Calculated properties

Calculations on Ba2AlO4 (space group I4/mmm) with SevenNet-l3i5 (machine-learned potential) yield an arithmetic mean of the Voigt and Reuss shear moduli of 38.71 GPa, a Hill-averaged Young's modulus of 100.5 GPa, a C11 of 132.6 GPa, a C12 of 67.35 GPa, a C13 of 54.55 GPa and a C33 of 132.0 GPa.

With PET-OMat-S (machine-learned potential), we obtain for VMnGaC (space group P-6m2) an arithmetic mean of the Voigt and Reuss shear moduli of 104.7 GPa, a Hill-averaged Young's modulus of 256.3 GPa, a C11 of 289.3 GPa, a C12 of 76.36 GPa, a C13 of 99.90 GPa and a C33 of 260.7 GPa.

With DFT-r2SCAN, we obtain for In5AlAs4Sb2 (space group P3m1) an arithmetic mean of the Voigt and Reuss shear moduli of 26.63 GPa, a Hill-averaged Young's modulus of 68.54 GPa, a C11 of 92.36 GPa, a C12 of 36.11 GPa, a C13 of 29.95 GPa and a C33 of 105.6 GPa.

Calculations on Ag3AlS4 (space group I-42m) with MACE-MPA-0 (machine-learned potential) yield an arithmetic mean of the Voigt and Reuss shear moduli of 8.83 GPa, a Hill-averaged Young's modulus of 25.31 GPa, a C11 of 66.80 GPa, a C12 of 60.77 GPa, a C13 of 59.35 GPa and a C33 of 71.39 GPa.

With PET-OMat-S (machine-learned potential), we obtain for La3BiSe2 (space group P-3m1) an arithmetic mean of the Voigt and Reuss shear moduli of 28.67 GPa, a Hill-averaged Young's modulus of 74.11 GPa, a C11 of 98.36 GPa, a C12 of 34.14 GPa, a C13 of 47.66 GPa and a C33 of 79.86 GPa.

Calculations on Mn2GaS4 (space group Fd-3m) with MACE-MPA-0 (machine-learned potential) (remark: not the ground state) yield an arithmetic mean of the Voigt and Reuss shear moduli of 28.13 GPa, a Hill-averaged Young's modulus of 73.63 GPa, a C11 of 90.72 GPa, a C12 of 51.01 GPa, a C44 of 35.52 GPa and a Poisson's ratio (Voigt–Reuss–Hill average) of 0.309.

With PET-OMAD-S (machine-learned potential), we obtain for Sc5PdZn4 (space group P4/mmm) an arithmetic mean of the Voigt and Reuss shear moduli of 41.40 GPa, a Hill-averaged Young's modulus of 106.2 GPa, a C11 of 113.8 GPa, a C12 of 66.58 GPa, a C13 of 65.48 GPa and a C33 of 111.0 GPa.

Calculations on HfZrSbAs (space group P3m1) with PET-OMat-S (machine-learned potential) yield an arithmetic mean of the Voigt and Reuss shear moduli of 57.05 GPa, a Hill-averaged Young's modulus of 145.8 GPa, a maximum zone-centre vibrational frequency of the computational cell of 255.6 cm^-1, a relative energy E_rel (reference: P-6m2 ordering) of 0.472 meV per atom, a Poisson's ratio (Voigt–Reuss–Hill average) of 0.278 and a longitudinal sound speed in the polycrystalline material of 4.621 km/s.